{"formula": "the gas-phase reaction SnH2(NMe2)2 → SnH(NMe2)2 + H", "xc": "PBE0-D3(BJ)", "Sn-H bond distance to the departing ligand in the reactant complex [Å]": 1.718, "total Wiberg-Mayer bond order to the leaving ligand": 0.89, "relaxed force constant of the breaking bond [N/m]": 210, "Bader fragment charge of the leaving ligand before dissociation [e]": -0.36, "De to unrelaxed fragments [kJ/mol]": 304}